Relaxed structures from a DFT study of Sn at the coincidence interface of Ru(0001) with Ta-terminated WC-type TaN(0001)

They can include metastable forms and reference structures, such as a clean host or a free molecule. Learned potentials proposed many of the starting structures, and made any amorphous part.

A periodic cell (N39Ru95SnTa52), relaxed in r2SCAN with the first 42 atoms held:
187
Lattice="10.8172 0 0 -5.4086 9.368 0 -5.4086 3.1227 23.8692" pbc="T T T"
Ru -0.046 1.542 0.071
Ru 8.016 1.461 0.108
Ru 2.66 1.69 0.108
Ru -1.348 3.868 0.1
Ru 1.404 4 0.096
Ru -2.651 6.147 0.096
Ru -0.004 6.244 0.089
Ru 5.537 6.213 0.108
Ru 2.725 6.268 0.1
Ru -4.056 8.632 0.071
Ru -1.39 8.596 0.1
Ru 1.235 8.585 0.096
Ru 4.089 8.559 0.071
Ru 5.303 1.584 0.248
Ru 6.787 3.802 0.248
Ru 4.124 3.978 0.248
N 0.848 2.87 20.222
N -6.237 6.509 20.219
N -3.352 7.193 20.222
N 2.492 8.669 20.222
N -5.413 9.367 20.196
N -2.526 10.082 20.219
N -7.475 11.509 20.219
N 3.747 3.616 20.254
N -4.156 4.309 20.254
N -1.231 5.017 20.259
N 1.672 5.795 20.259
N -0.453 7.92 20.259
N 0.396 10.807 20.254
Ta 5.404 3.121 21.706
Ta -2.441 3.787 21.707
Ta 0.52 4.522 21.709
Ta 3.342 5.363 21.707
Ta -4.619 5.99 21.709
Ta -1.757 6.651 21.709
Ta 1.225 7.559 21.709
Ta -6.657 8.221 21.673
Ta -3.798 8.862 21.673
Ta -0.914 9.583 21.707
Ta -8.734 10.367 21.709
Ta -5.783 11.017 21.673
Ta -2.886 11.743 21.709
Ru -1.382 2.304 2.244
Ru -0.006 4.677 2.215
Ru -1.36 7.029 2.218
Ru 1.353 7.026 2.214
Ru -5.412 9.366 2.23
Ru -2.726 9.406 2.248
Ru 1.319 2.349 2.256
Ru 6.75 2.296 2.318
Ru 4.018 2.368 2.319
Ru -2.695 4.663 2.263
Ru 2.709 4.702 2.265
Ru 5.445 4.699 2.317
Ru -4.039 7.047 2.256
Ru 4.096 7.021 2.257
Ru 2.708 9.335 2.257
Ru -0.027 9.365 2.268
Ru -0.005 6.243 4.336
Ru 8.111 1.541 4.375
Ru -0.011 1.56 4.358
Ru 2.686 1.566 4.379
Ru 5.394 1.554 4.405
Ru -1.355 3.892 4.353
Ru 1.342 3.904 4.353
Ru 4.058 3.91 4.406
Ru 6.768 3.889 4.399
Ru -2.696 6.247 4.353
Ru 2.708 6.246 4.356
Ru 5.424 6.255 4.374
Ru -4.052 8.598 4.369
Ru -1.362 8.59 4.365
Ru 1.346 8.576 4.357
Ru 4.061 8.581 4.363
Ru -1.365 2.331 6.521
Ru 1.334 2.337 6.527
Ru 6.764 2.335 6.54
Ru -2.709 4.693 6.511
Ru -0.019 4.671 6.495
Ru 2.694 4.66 6.503
Ru 5.409 4.673 6.517
Ru -4.035 7.045 6.511
Ru -1.352 7.04 6.501
Ru 1.358 7.019 6.485
Ru 4.064 7.016 6.519
Ru -5.397 9.375 6.503
Ru -2.71 9.379 6.539
Ru 0.016 9.362 6.532
Ru 2.701 9.358 6.515
Ru 4.051 2.342 6.552
Ru -0.025 1.546 8.641
Ru -1.396 3.89 8.612
Ru 1.312 3.883 8.61
Ru 0.002 6.24 8.558
Ru 2.702 6.189 8.564
Ru 5.468 6.241 8.573
Ru -2.701 6.284 8.614
Ru 1.394 8.549 8.627
Ru -1.335 8.621 8.621
Ru 4.088 8.599 8.574
Ru 8.11 1.524 8.65
Ru 2.679 1.579 8.662
Ru 5.42 1.55 8.661
Ru 4.056 3.903 8.68
Ru 6.754 3.907 8.654
Ru -4.059 8.611 8.663
Ru -0.099 4.711 10.659
Ru 1.34 6.891 10.695
Ru -1.259 7.094 10.661
Ru -1.429 2.334 10.798
Ru 4.112 2.341 10.812
Ru 6.742 2.335 10.81
Ru 1.227 2.383 10.812
Ru 2.629 4.511 10.815
Ru -2.747 4.759 10.752
Sn 4.131 6.917 10.759
Ru 0.105 9.344 10.773
Ru 2.708 9.294 10.834
Ru -2.659 9.444 10.813
Ru 5.458 4.568 10.852
Ru -3.876 7.116 10.882
Ru -5.371 9.409 10.862
Ta 2.513 2.365 13.078
Ta 5.386 3.123 13.104
Ta -2.442 3.794 13.07
Ta 0.513 4.537 13.082
Ta 3.334 5.368 13.106
Ta -4.616 5.977 13.092
Ta -1.755 6.642 13.083
Ta 1.212 7.567 13.089
Ta -3.795 8.858 13.105
Ta -0.92 9.582 13.076
Ta 2.08 10.375 13.083
Ta -5.777 11.028 13.095
Ta -6.668 8.25 13.156
N 3.737 3.619 14.539
N -4.16 4.309 14.541
N -1.23 5.02 14.533
N 1.661 5.798 14.539
N -0.455 7.915 14.534
N 0.392 10.807 14.54
N -2.065 2.147 14.565
N 0.849 2.871 14.561
N 4.579 6.511 14.589
N -3.353 7.188 14.568
N 2.491 8.679 14.573
N -5.414 9.372 14.586
N -2.527 10.075 14.568
Ta 2.493 2.406 15.96
Ta 5.401 3.121 15.962
Ta -2.494 3.833 15.956
Ta 0.418 4.567 15.955
Ta 3.325 5.296 15.967
Ta -4.579 5.998 15.967
Ta -1.671 6.715 15.956
Ta 1.234 7.452 15.961
Ta -6.666 8.17 15.979
Ta -3.751 8.881 15.97
Ta -0.849 9.605 15.957
Ta 2.067 10.332 15.962
Ta -5.824 11.052 15.966
N 0.835 2.891 17.394
N 3.741 3.609 17.398
N -4.161 4.316 17.398
N -1.247 5.039 17.396
N 1.658 5.772 17.398
N -6.244 6.484 17.401
N -3.329 7.194 17.396
N -0.429 7.923 17.397
N 2.479 8.65 17.399
N -5.413 9.369 17.395
N -2.501 10.09 17.394
N 0.403 10.808 17.397
N -7.496 11.53 17.393
Ta 5.404 3.121 18.836
Ta -2.493 3.835 18.831
Ta 0.42 4.567 18.835
Ta 3.325 5.293 18.834
Ta -4.577 5.997 18.831
Ta -1.669 6.715 18.836
Ta 1.234 7.451 18.837
Ta -6.665 8.17 18.821
Ta -3.75 8.882 18.818
Ta -0.847 9.604 18.831
Ta -8.749 10.328 18.83
Ta -5.825 11.05 18.817
Ta -2.914 11.775 18.829

A periodic cell (N39Ru95SnTa52), relaxed in r2SCAN with the first 42 atoms held:
187
Lattice="10.8172 0 0 -5.4086 9.368 0 -5.4086 3.1227 23.8692" pbc="T T T"
Ru -0.046 1.542 0.071
Ru 8.016 1.461 0.108
Ru 2.66 1.69 0.108
Ru -1.348 3.868 0.1
Ru 1.404 4 0.096
Ru -2.651 6.147 0.096
Ru -0.004 6.244 0.089
Ru 5.537 6.213 0.108
Ru 2.725 6.268 0.1
Ru -4.056 8.632 0.071
Ru -1.39 8.596 0.1
Ru 1.235 8.585 0.096
Ru 4.089 8.559 0.071
Ru 5.303 1.584 0.248
Ru 6.787 3.802 0.248
Ru 4.124 3.978 0.248
N 0.848 2.87 20.222
N -6.237 6.509 20.219
N -3.352 7.193 20.222
N 2.492 8.669 20.222
N -5.413 9.367 20.196
N -2.526 10.082 20.219
N -7.475 11.509 20.219
N 3.747 3.616 20.254
N -4.156 4.309 20.254
N -1.231 5.017 20.259
N 1.672 5.795 20.259
N -0.453 7.92 20.259
N 0.396 10.807 20.254
Ta 5.404 3.121 21.706
Ta -2.441 3.787 21.707
Ta 0.52 4.522 21.709
Ta 3.342 5.363 21.707
Ta -4.619 5.99 21.709
Ta -1.757 6.651 21.709
Ta 1.225 7.559 21.709
Ta -6.657 8.221 21.673
Ta -3.798 8.862 21.673
Ta -0.914 9.583 21.707
Ta -8.734 10.367 21.709
Ta -5.783 11.017 21.673
Ta -2.886 11.743 21.709
Ru -1.385 2.31 2.244
Ru -0.009 4.684 2.216
Ru -1.365 7.036 2.216
Ru 1.349 7.031 2.218
Ru 4.093 7.027 2.248
Ru -5.417 9.372 2.235
Ru -2.732 9.414 2.244
Ru 6.746 2.301 2.315
Ru 1.313 2.356 2.254
Ru 4.012 2.374 2.314
Ru -2.702 4.67 2.276
Ru 2.707 4.71 2.266
Ru 5.441 4.708 2.316
Ru -4.043 7.054 2.256
Ru 2.703 9.342 2.259
Ru -0.03 9.37 2.267
Ru -0.011 6.256 4.34
Ru 8.105 1.546 4.379
Ru -0.019 1.565 4.36
Ru 2.673 1.579 4.372
Ru 5.385 1.563 4.397
Ru -1.36 3.904 4.357
Ru 1.338 3.919 4.353
Ru 4.046 3.925 4.399
Ru 6.758 3.904 4.398
Ru -2.706 6.26 4.357
Ru 2.701 6.26 4.36
Ru 5.411 6.269 4.38
Ru -4.065 8.608 4.365
Ru -1.37 8.603 4.356
Ru 1.341 8.587 4.36
Ru 4.052 8.588 4.369
Ru -1.376 2.332 6.503
Ru 6.751 2.34 6.516
Ru 1.323 2.357 6.526
Ru 4.031 2.353 6.531
Ru -2.723 4.709 6.518
Ru -0.018 4.7 6.483
Ru 2.681 4.69 6.516
Ru 5.383 4.714 6.522
Ru 1.346 7.025 6.502
Ru 4.062 7.031 6.536
Ru -4.075 7.061 6.508
Ru -1.354 7.067 6.485
Ru -5.42 9.384 6.531
Ru -2.722 9.399 6.527
Ru -0.007 9.382 6.521
Ru 2.7 9.373 6.539
Ru -1.377 3.887 8.548
Ru -0.044 1.572 8.648
Ru 5.402 1.585 8.645
Ru 1.293 3.909 8.609
Ru 4.033 3.911 8.646
Ru 6.714 3.896 8.58
Ru 2.718 6.227 8.61
Ru -2.708 6.346 8.578
Ru -0.028 6.266 8.583
Ru -4.071 8.63 8.646
Ru -1.361 8.646 8.616
Ru 1.368 8.574 8.611
Ru 2.657 1.606 8.66
Ru 8.096 1.556 8.668
Ru 5.434 6.266 8.673
Ru 4.067 8.582 8.652
Sn -2.794 4.838 10.722
Ru -0.102 4.752 10.689
Ru 1.364 6.926 10.659
Ru -1.205 7.22 10.738
Ru 0.096 9.41 10.741
Ru 6.698 2.321 10.82
Ru 1.216 2.419 10.828
Ru 4.083 2.371 10.809
Ru 2.646 4.624 10.752
Ru 4.074 6.963 10.815
Ru 2.697 9.292 10.787
Ru -5.414 9.415 10.835
Ru -2.683 9.474 10.798
Ru -1.447 2.316 10.851
Ru 5.294 4.671 10.864
Ru -4.039 7.177 10.873
Ta 2.53 2.371 13.068
Ta 5.433 3.123 13.103
Ta 0.527 4.522 13.094
Ta 3.329 5.35 13.083
Ta -4.623 5.991 13.1
Ta -1.738 6.63 13.1
Ta 1.211 7.549 13.074
Ta -6.655 8.22 13.084
Ta -3.786 8.862 13.097
Ta -0.921 9.565 13.067
Ta 2.092 10.355 13.08
Ta -5.764 11.011 13.106
Ta -2.418 3.723 13.159
N 3.753 3.609 14.535
N 1.669 5.792 14.534
N -0.457 7.902 14.53
N 0.4 10.798 14.536
N -2.052 2.134 14.58
N 0.859 2.863 14.568
N -4.16 4.296 14.565
N -1.215 5.005 14.555
N 4.585 6.507 14.558
N -3.351 7.182 14.565
N 2.494 8.661 14.558
N -5.407 9.361 14.583
N -2.517 10.07 14.561
Ta 2.501 2.4 15.958
Ta 5.407 3.112 15.964
Ta -2.49 3.828 15.978
Ta 0.427 4.559 15.963
Ta 3.332 5.288 15.957
Ta -4.574 5.991 15.968
Ta -1.667 6.705 15.963
Ta 1.239 7.444 15.953
Ta -6.661 8.165 15.962
Ta -3.746 8.875 15.965
Ta -0.844 9.597 15.953
Ta 2.071 10.317 15.962
Ta -5.815 11.04 15.973
N 0.841 2.884 17.396
N 3.745 3.605 17.396
N -4.158 4.311 17.404
N -1.243 5.034 17.404
N 1.664 5.768 17.396
N -6.241 6.48 17.393
N -3.327 7.191 17.397
N -0.425 7.918 17.395
N 2.484 8.643 17.393
N -5.41 9.361 17.392
N -2.497 10.085 17.392
N 0.406 10.801 17.395
N -7.492 11.52 17.4
Ta 5.405 3.118 18.837
Ta -2.492 3.832 18.838
Ta 0.423 4.565 18.838
Ta 3.328 5.291 18.831
Ta -4.576 5.995 18.831
Ta -1.667 6.713 18.837
Ta 1.237 7.448 18.834
Ta -6.663 8.166 18.816
Ta -3.748 8.879 18.817
Ta -0.845 9.601 18.83
Ta -8.747 10.324 18.829
Ta -5.823 11.046 18.819
Ta -2.911 11.773 18.828

A periodic cell (N39Ru95SnTa52), relaxed in r2SCAN with the first 42 atoms held:
187
Lattice="10.8172 0 0 -5.4086 9.368 0 -5.4086 3.1227 23.8692" pbc="T T T"
Ru -0.046 1.542 0.071
Ru 8.016 1.461 0.108
Ru 2.66 1.69 0.108
Ru -1.348 3.868 0.1
Ru 1.404 4 0.096
Ru -2.651 6.147 0.096
Ru -0.004 6.244 0.089
Ru 5.537 6.213 0.108
Ru 2.725 6.268 0.1
Ru -4.056 8.632 0.071
Ru -1.39 8.596 0.1
Ru 1.235 8.585 0.096
Ru 4.089 8.559 0.071
Ru 5.303 1.584 0.248
Ru 6.787 3.802 0.248
Ru 4.124 3.978 0.248
N 0.848 2.87 20.222
N -6.237 6.509 20.219
N -3.352 7.193 20.222
N 2.492 8.669 20.222
N -5.413 9.367 20.196
N -2.526 10.082 20.219
N -7.475 11.509 20.219
N 3.747 3.616 20.254
N -4.156 4.309 20.254
N -1.231 5.017 20.259
N 1.672 5.795 20.259
N -0.453 7.92 20.259
N 0.396 10.807 20.254
Ta 5.404 3.121 21.706
Ta -2.441 3.787 21.707
Ta 0.52 4.522 21.709
Ta 3.342 5.363 21.707
Ta -4.619 5.99 21.709
Ta -1.757 6.651 21.709
Ta 1.225 7.559 21.709
Ta -6.657 8.221 21.673
Ta -3.798 8.862 21.673
Ta -0.914 9.583 21.707
Ta -8.734 10.367 21.709
Ta -5.783 11.017 21.673
Ta -2.886 11.743 21.709
Ru -1.382 2.302 2.244
Ru -0.007 4.677 2.222
Ru -1.358 7.03 2.222
Ru 1.356 7.024 2.222
Ru 4.1 7.021 2.244
Ru -5.412 9.366 2.236
Ru -2.727 9.408 2.244
Ru 1.317 2.348 2.257
Ru 6.749 2.298 2.321
Ru 4.021 2.369 2.321
Ru -2.697 4.662 2.272
Ru 2.713 4.701 2.271
Ru 5.446 4.696 2.322
Ru -4.038 7.047 2.257
Ru 2.71 9.336 2.257
Ru -0.026 9.367 2.271
Ru -1.368 3.878 4.348
Ru 1.355 3.899 4.348
Ru -2.71 6.239 4.348
Ru 2.728 6.242 4.348
Ru -1.366 8.607 4.347
Ru 1.348 8.589 4.348
Ru 8.114 1.538 4.379
Ru -0.013 1.553 4.371
Ru 2.682 1.567 4.378
Ru 5.396 1.552 4.411
Ru 4.054 3.914 4.412
Ru 6.769 3.894 4.412
Ru -0.002 6.242 4.351
Ru 5.423 6.256 4.379
Ru -4.058 8.598 4.371
Ru 4.065 8.578 4.371
Ru -0.013 4.63 6.42
Ru 1.402 7.039 6.42
Ru -1.391 7.059 6.42
Ru -1.371 2.328 6.529
Ru 1.341 2.341 6.538
Ru 4.046 2.336 6.546
Ru 6.767 2.333 6.546
Ru -2.704 4.692 6.532
Ru 2.694 4.678 6.532
Ru 5.409 4.692 6.546
Ru -4.051 7.032 6.537
Ru 4.074 7.014 6.529
Ru -5.41 9.366 6.542
Ru -2.706 9.386 6.53
Ru 0.006 9.36 6.532
Ru 2.707 9.356 6.538
Sn 0.001 6.243 8.526
Ru 1.339 3.861 8.641
Ru -2.732 6.272 8.64
Ru 1.391 8.594 8.642
Ru 8.112 1.52 8.666
Ru -0.028 1.556 8.665
Ru 2.67 1.577 8.665
Ru 5.422 1.555 8.667
Ru -1.424 3.835 8.659
Ru 4.046 3.889 8.666
Ru 6.754 3.914 8.666
Ru 2.796 6.214 8.66
Ru 5.442 6.262 8.665
Ru -4.045 8.609 8.665
Ru 4.071 8.562 8.665
Ru -1.373 8.678 8.661
Ru -0.159 4.745 10.748
Ru -1.218 7.124 10.748
Ru -1.446 2.312 10.828
Ru 4.104 2.343 10.824
Ru 1.25 2.384 10.833
Ru 6.732 2.379 10.824
Ru 2.682 4.581 10.787
Ru 5.387 4.637 10.824
Ru -2.779 4.751 10.787
Ru 1.378 6.854 10.751
Ru 4.129 6.958 10.829
Ru -3.967 7.088 10.832
Ru 2.716 9.255 10.834
Ru -5.409 9.365 10.843
Ru 0.097 9.393 10.79
Ru -2.684 9.459 10.829
Ta 2.524 2.365 13.08
Ta 5.404 3.123 13.096
Ta -2.428 3.791 13.084
Ta 0.532 4.505 13.089
Ta 3.33 5.373 13.083
Ta -4.629 5.995 13.079
Ta -1.781 6.65 13.089
Ta 1.233 7.579 13.09
Ta -6.657 8.224 13.1
Ta -3.803 8.861 13.1
Ta -0.916 9.57 13.084
Ta 2.091 10.373 13.08
Ta -5.781 11.014 13.1
N 3.747 3.616 14.534
N -4.157 4.31 14.534
N -1.224 5.021 14.535
N 1.665 5.8 14.535
N -0.455 7.913 14.535
N 0.396 10.807 14.535
N -2.061 2.145 14.568
N 0.851 2.864 14.569
N 4.574 6.513 14.568
N -3.36 7.194 14.569
N 2.495 8.675 14.57
N -5.413 9.367 14.587
N -2.526 10.075 14.568
Ta 2.496 2.406 15.961
Ta 5.404 3.122 15.957
Ta -2.493 3.834 15.958
Ta 0.421 4.568 15.959
Ta 3.328 5.294 15.958
Ta -4.579 5.998 15.961
Ta -1.669 6.714 15.959
Ta 1.235 7.451 15.959
Ta -6.665 8.171 15.968
Ta -3.752 8.881 15.968
Ta -0.848 9.605 15.958
Ta 2.07 10.329 15.961
Ta -5.823 11.049 15.968
N 0.836 2.889 17.395
N 3.743 3.609 17.395
N -4.16 4.316 17.395
N -1.246 5.039 17.397
N 1.66 5.772 17.397
N -6.244 6.483 17.395
N -3.33 7.194 17.396
N -0.428 7.922 17.397
N 2.481 8.65 17.395
N -5.413 9.367 17.393
N -2.5 10.089 17.395
N 0.404 10.807 17.396
N -7.495 11.528 17.395
Ta 5.404 3.121 18.834
Ta -2.493 3.835 18.831
Ta 0.421 4.567 18.836
Ta 3.327 5.293 18.831
Ta -4.577 5.997 18.828
Ta -1.669 6.714 18.835
Ta 1.235 7.45 18.836
Ta -6.665 8.169 18.817
Ta -3.75 8.882 18.818
Ta -0.846 9.604 18.831
Ta -8.749 10.328 18.828
Ta -5.824 11.049 18.817
Ta -2.913 11.775 18.828

A slab (N39Ru96SnTa52), relaxed in r2SCAN with the first 42 atoms held:
188
Lattice="10.8172 0 0 -5.4086 9.368 0 0 0 34.49" pbc="T T F"
N 2.883 0.714 13.628
N 8.751 2.142 13.628
N 0.848 2.871 13.631
N 4.58 6.51 13.628
N -3.352 7.194 13.631
N 2.492 8.67 13.631
N 5.404 9.367 13.605
N 5.805 1.44 13.663
N 3.747 3.616 13.663
N 6.661 4.31 13.663
N -1.231 5.018 13.668
N 1.672 5.795 13.668
N -0.453 7.921 13.668
Ta 4.495 0.215 15.116
Ta 7.492 1 15.118
Ta -0.374 1.65 15.082
Ta 2.523 2.375 15.118
Ta 5.404 3.122 15.115
Ta 8.376 3.787 15.116
Ta 0.52 4.523 15.118
Ta 3.342 5.363 15.116
Ta 6.198 5.991 15.118
Ta -1.757 6.651 15.118
Ta 1.225 7.56 15.118
Ta 4.16 8.221 15.082
Ta -3.798 8.863 15.082
Ru 4.09 2.314 17.349
Ru 6.762 2.387 17.349
Ru 5.362 4.665 17.349
Ru 2.726 0.024 17.378
Ru 1.235 2.34 17.374
Ru 9.427 2.351 17.378
Ru 2.607 4.584 17.386
Ru -2.748 4.813 17.386
Ru 4.06 6.991 17.378
Ru -4.005 7.124 17.374
Ru 0.128 9.337 17.386
Ru 2.757 9.27 17.374
Ru 5.404 9.367 17.368
Ru -0.106 4.707 17.526
Ru 1.378 6.925 17.526
Ru -1.285 7.102 17.526
Sn -0.004 6.245 4.197
Ta 4.572 0.253 6.507
Ta 7.494 0.97 6.504
Ta -0.409 1.674 6.498
Ta 2.496 2.388 6.504
Ta 5.404 3.122 6.504
Ta 8.305 3.834 6.507
Ta 0.424 4.528 6.507
Ta 3.337 5.277 6.507
Ta 6.224 6.008 6.504
Ta -1.705 6.732 6.507
Ta 1.269 7.473 6.507
Ta 4.157 8.178 6.498
Ta -3.759 8.88 6.498
N 10.813 -0.001 7.964
N 2.912 0.725 7.966
N 5.816 1.443 7.969
N 8.727 2.162 7.966
N 0.833 2.866 7.968
N 3.745 3.605 7.969
N 6.653 4.317 7.969
N -1.256 5.039 7.959
N 1.666 5.763 7.959
N 4.575 6.479 7.966
N -3.348 7.209 7.968
N -0.422 7.931 7.959
N 2.503 8.658 7.968
Ta 4.571 0.24 9.366
Ta 7.482 0.961 9.365
Ta -0.42 1.681 9.358
Ta 2.495 2.403 9.365
Ta 5.405 3.122 9.37
Ta 8.317 3.841 9.366
Ta 0.413 4.564 9.363
Ta 3.325 5.285 9.366
Ta 6.237 6.001 9.365
Ta -1.668 6.723 9.363
Ta 1.243 7.447 9.363
Ta 4.156 8.166 9.358
Ta -3.748 8.886 9.358
N 10.813 -0.001 10.785
N 2.909 0.721 10.796
N 5.816 1.44 10.806
N 8.732 2.161 10.797
N 0.832 2.886 10.797
N 3.742 3.606 10.806
N 6.655 4.319 10.806
N -1.248 5.042 10.804
N 1.659 5.768 10.804
N 4.573 6.484 10.797
N -3.33 7.2 10.797
N -0.423 7.923 10.804
N 2.486 8.647 10.797
Ta 4.564 0.237 12.241
Ta 7.479 0.96 12.237
Ta -0.416 1.681 12.222
Ta 2.495 2.407 12.237
Ta 5.404 3.122 12.246
Ta 8.324 3.837 12.241
Ta 0.42 4.567 12.245
Ta 3.326 5.293 12.241
Ta 6.24 6 12.237
Ta -1.669 6.717 12.245
Ta 1.237 7.45 12.245
Ta 4.154 8.169 12.222
Ta -3.75 8.883 12.222
Ru 1.35 0.782 19.501
Ru 4.095 0.776 19.525
Ru 6.781 0.8 19.535
Ru 9.458 0.782 19.501
Ru -0.029 3.121 19.549
Ru 2.705 3.091 19.536
Ru 5.404 3.123 19.513
Ru 8.091 3.162 19.525
Ru 4.026 5.43 19.525
Ru 6.726 5.476 19.535
Ru -2.699 7.829 19.548
Ru 2.713 7.787 19.548
Ru 5.403 7.803 19.501
Ru 1.341 5.42 19.598
Ru -1.393 5.492 19.597
Ru 0.036 7.823 19.597
Ru 2.704 0.01 21.641
Ru 8.119 0 21.64
Ru 1.344 2.332 21.64
Ru 4.057 2.337 21.641
Ru 6.758 2.347 21.641
Ru 9.45 2.338 21.641
Ru 5.399 4.681 21.641
Ru 4.061 7.017 21.64
Ru 6.752 7.033 21.64
Ru 5.405 9.367 21.621
Ru 5.418 0.014 21.653
Ru -0.016 4.677 21.678
Ru 2.708 4.663 21.653
Ru 8.089 4.686 21.653
Ru -1.355 7.039 21.678
Ru 1.36 7.018 21.677
Ru 1.346 0.778 23.798
Ru 4.054 0.78 23.805
Ru 6.761 0.783 23.807
Ru 9.464 0.781 23.799
Ru -0.006 3.117 23.802
Ru 2.699 3.118 23.807
Ru 5.404 3.123 23.796
Ru 8.108 3.125 23.805
Ru -1.362 5.465 23.807
Ru 1.35 5.461 23.807
Ru 4.05 5.464 23.805
Ru 6.752 5.468 23.807
Ru -2.713 7.81 23.802
Ru -0.002 7.811 23.807
Ru 2.705 7.808 23.802
Ru 5.402 7.809 23.798
Ru 2.699 0.001 25.942
Ru 5.404 0.001 25.942
Ru 10.813 -0.001 25.942
Ru 1.346 2.34 25.941
Ru 4.053 2.343 25.942
Ru 6.754 2.342 25.942
Ru 9.459 2.34 25.942
Ru -0.005 4.682 25.945
Ru 2.701 4.683 25.942
Ru 5.405 4.682 25.942
Ru 8.106 4.682 25.942
Ru -1.358 7.027 25.945
Ru 1.349 7.025 25.945
Ru 4.054 7.026 25.942
Ru 6.756 7.028 25.941
Ru 2.702 9.367 25.941
Ru 1.349 0.781 27.987
Ru 4.055 0.784 27.988
Ru 6.756 0.78 27.989
Ru 9.461 0.78 27.987
Ru -0.006 3.123 27.986
Ru 2.7 3.124 27.989
Ru 5.404 3.123 27.99
Ru 8.105 3.122 27.988
Ru -1.358 5.465 27.986
Ru 1.349 5.462 27.986
Ru 4.055 5.462 27.988
Ru 6.759 5.464 27.989
Ru -2.707 7.808 27.986
Ru -0.002 7.808 27.986
Ru 2.701 7.805 27.986
Ru 5.406 7.805 27.987
